r2SCAN gives an extra He atom in amorphous Ti35Al15N50 (mean over cells, without zero-point energy) (remark: not checked against measurements; leaves out a cell with no converged saddle; for H in metallic glasses such barriers are mostly above the measured ones; a learned potential made the glass) an activation energy for permeation per atom, referenced to gaseous He of 2.76 eV.
r2SCAN predicts that an extra O atom in amorphous Ru50Zr50 (in one cell, at the highest saddle of the easiest endless path, with nearby atoms Zr 2.07, Zr 2.10, Ru 2.11, Ru 2.13 Å away, without zero-point energy) (remark: not checked against measurements; for H in metallic glasses such barriers are mostly above the measured ones; a learned potential made the glass) has a per-atom permeation barrier with respect to gaseous triplet O₂ of -3.04 eV and a diffusion energy barrier of 1.90 eV.
RPBE on rescaled r2SCAN geometries gives an extra C atom in amorphous W4N (in one cell, at the highest saddle of the easiest endless path, with nearby atoms W 1.94, W 1.96, W 2.22, W 2.28, W 2.30 Å away, without zero-point energy) (remark: not checked against measurements; a cell of the glass isn't fully settled; the settled glass's own saddles weren't calculated, which makes the barrier unsure; for H in metallic glasses such barriers are mostly above the measured ones; a learned potential made the glass) a permeation activation energy per atom relative to diamond of 1.70 eV.
PBEsol on rescaled r2SCAN geometries gives an additional Cl atom in a-W₄N (in one cell, at the highest saddle of the easiest endless path, with nearby atoms W 2.29, W 2.33, W 2.37, N 2.58, W 2.58, W 2.83, W 2.90 Å away, without zero-point energy) (remark: not checked against measurements; for H in metallic glasses such barriers are mostly above the measured ones; a learned potential made the glass) an activation energy for permeation per atom relative to Cl₂ gas of 2.84 eV and a diffusion energy barrier of 2.83 eV.
PBEsol on rescaled r2SCAN geometries gives an additional C atom in a-Ta₅₀C₂₅N₂₅ (mean over sampled cells, zero-point vibrations neglected) (remark: not checked against measurements; one hop may have a higher saddle; exchange with the host's own atoms wasn't searched, and may be easier; for H in metallic glasses such barriers are mostly above the measured ones; a learned potential made the glass) a permeation activation energy per atom relative to diamond of 2.74 eV.
r2SCAN predicts that an additional C atom in a-W₆₄B₂₀N₁₆ (in one cell, at the highest saddle of the easiest endless path, with nearby atoms W 1.95, W 1.97, W 2.04, W 2.48 Å away, without zero-point energy) (remark: not checked against measurements; for H in metallic glasses such barriers are mostly above the measured ones; a learned potential made the glass) has a permeation activation energy per atom relative to diamond of 2.32 eV.
PBEsol on rescaled r2SCAN geometries predicts that an extra O atom in amorphous ZrB2 (in one cell, at the highest saddle of the easiest endless path, with nearby atoms B 1.42, Zr 2.08, Zr 2.09, Zr 2.65 Å away, without zero-point energy) (remark: not checked against measurements; a cell of the glass isn't fully settled; the settled glass's own saddles weren't calculated, which makes the barrier unsure; for H in metallic glasses such barriers are mostly above the measured ones; a learned potential made the glass) has a per-atom permeation barrier with respect to gaseous triplet O₂ of -1.10 eV and a diffusion energy barrier of 2.74 eV.
r2SCAN predicts that an additional B atom in a-TiSi (in one cell, at the highest saddle of the easiest endless path, with nearby atoms Si 1.97, Si 1.98, Ti 2.14, Ti 2.15, Ti 2.45 Å away, without zero-point energy) (remark: not checked against measurements; for H in metallic glasses such barriers are mostly above the measured ones; a learned potential made the glass) has an activation energy for B permeation per atom, with respect to α-rhombohedral B of 1.24 eV and a diffusion energy barrier of 2.04 eV.
RPBE on rescaled r2SCAN geometries gives an additional S atom in a-Ti₃₅Si₂₂N₄₃ (in one cell, at the highest saddle of the easiest endless path, with nearby atoms Ti 2.29, Ti 2.30, Si 2.39, Ti 2.46, Si 2.59 Å away, without zero-point energy) (remark: not checked against measurements; for H in metallic glasses such barriers are mostly above the measured ones; a learned potential made the glass) a per-atom permeation barrier with respect to gaseous triplet S₂ of 0.97 eV.
r2SCAN predicts that an additional O atom in a-W₂N (in one cell, at the highest saddle of the easiest endless path, with nearby atoms W 1.92, W 1.94, W 2.19, W 2.23 Å away, without zero-point energy) (remark: not checked against measurements; a cell of the glass isn't fully settled; the settled glass's own saddles weren't calculated, which makes the barrier unsure; for H in metallic glasses such barriers are mostly above the measured ones; a learned potential made the glass) has a per-atom permeation barrier with respect to gaseous triplet O₂ of 0.01 eV.
PBEsol on rescaled r2SCAN geometries gives an additional C atom in a-Ti₄₇N₃₃O₂₀ (one supercell, rate-limiting saddle of the lowest-barrier percolating path, N at 1.38 Å and Ti at 1.97, 1.98 and 2.02 Å nearby, without ZPE) (remark: not checked against measurements; an unconverged hop may be higher; for H in metallic glasses such barriers are mostly above the measured ones; a learned potential made the glass) a permeation activation energy per atom relative to diamond of 3.45 eV.
RPBE on rescaled r2SCAN geometries gives an extra Cl atom in amorphous Ta50Si20N30 (in one cell, at the highest saddle of the easiest endless path, with nearby atoms Ta 2.24, Si 2.40, Ta 2.41, N 2.51, Ta 2.54 Å away, without zero-point energy) (remark: not checked against measurements; for H in metallic glasses such barriers are mostly above the measured ones; a learned potential made the glass) an activation energy for permeation per atom relative to Cl₂ gas of 4.34 eV.